Calculated properties

1. BaMgSn2Se6 in Pccn, no spin: DFT (r2SCAN) volume 33.4 A^3/atom